Computed values

| Formula | Space group | System | Theory | Result | observed |
|---|---|---|---|---|---|
| silver chromium thiophosphate | P2/c | - | DFT (PBE) | density 2.88 g cm⁻³; signed distance to the hull of all other phases (positive above) -19 meV/atom; crystal binding energy relative to isolated atoms 3.56 eV per atom | - |
| CuPdAsS$_{2}$ | Cmc2$_{1}$ | - | DFT (PBE) | density 5.69 g cm⁻³; signed distance to the hull of all other phases (positive above) -7 meV/atom; crystal binding energy relative to isolated atoms 3.57 eV per atom; DOS at the Fermi level 0.40 per eV per atom | - |
| La$_{2}$CuGaO$_{6}$ | C2/m | - | DFT (r2SCAN) | density 7.18 g cm⁻³; crystal binding energy relative to isolated atoms 5.74 eV per atom | - |
| NbBe | Pm-3m | no spin | DFT (r2SCAN) | density 6.28 g cm⁻³; DOS at the Fermi level 0.713 per eV per atom | - |
| ScReOs$_{2}$B$_{2}$ | P$\bar{6}$2m | - | DFT (r2SCAN) | density 14.65 g cm⁻³; signed distance to the hull of all other phases (positive above) 45 meV/atom; crystal binding energy relative to isolated atoms 7.18 eV per atom; DOS at the Fermi level 0.46 per eV per atom | - |
| LiScCrF$_{6}$ | P2/c | - | r2SCAN+rVV10 | density 3.55 g cm⁻³; crystal binding energy relative to isolated atoms 5.16 eV per atom | - |
| Pd$_{7}$Ag$_{2}$Hg$_{3}$Te$_{4}$ | P2/m | - | r2SCAN+rVV10 | density 11.13 g cm⁻³; signed distance to the hull of all other phases (positive above) 44 meV/atom; crystal binding energy relative to isolated atoms 3.35 eV per atom; DOS at the Fermi level 0.42 per eV per atom | - |
| Ba2TaMoO6 | R-3m | - | DFT (r2SCAN) | density 7.79 g cm⁻³; crystal binding energy relative to isolated atoms 6.44 eV per atom | - |
| CoF3 | Cmmm | - | r2SCAN+U | density 3.51 g cm⁻³; signed distance to the hull of all other phases (positive above) 29 meV/atom | CoF3 (hexagonal, R-3c): density = 3.88 g/cm³ |
| LiMg$_{2}$AlS$_{4}$ | Pmn2$_{1}$ | - | DFT (PBE) | density 2.01 g cm⁻³; signed distance to the hull of all other phases (positive above) 2 meV/atom; crystal binding energy relative to isolated atoms 3.90 eV per atom | - |
| tetragonal CoSe | P4/nmm | - | DFT (r2SCAN) | density 5.74 g cm⁻³; signed distance to the hull of all other phases (positive above) 86 meV/atom; crystal binding energy relative to isolated atoms 3.84 eV per atom; DOS at the Fermi level 0.46 per eV per atom | CoSe (P63/mmc): cohesive energy = 721 kJ/mol (heats of formation); CoSe (phase not stated): density = 7.65 g/cm³ (hexagonal) |
| α-ThSi2-type lanthanum disilicide | - | - | DFT (r2SCAN) | density 4.94 g cm⁻³; signed distance to the hull of all other phases (positive above) -25 meV/atom; DOS at the Fermi level 0.42 per eV per atom | density = 5 g/cm³ (tetragonal, ThSi2 type) |
| Li3BaCd6 | P6/mmm | - | DFT (r2SCAN) | density 5.91 g cm⁻³; signed distance to the hull of all other phases (positive above) 59 meV/atom; crystal binding energy relative to isolated atoms 1.55 eV per atom; DOS at the Fermi level 0.39 per eV per atom | - |
| thallic fluoride | C2 | ISPIN = 1 | r2SCAN+rVV10 | density 8.76 g cm⁻³; crystal binding energy relative to isolated atoms 3.24 eV per atom | TlF3 (Pnma): density = 8.65 g/cm³ (298 K) |
| K2TcBr6 | Fm-3m | - | r2SCAN+rVV10 | density 3.99 g cm⁻³; signed distance to the hull of all other phases (positive above) 6 meV/atom; crystal binding energy relative to isolated atoms 3.20 eV per atom | - |
| Li$_{4}$Mn$_{3}$CrO$_{8}$ | C2/m | - | r2SCAN+U | density 4.27 g cm⁻³; signed distance to the hull of all other phases (positive above) 24 meV/atom | - |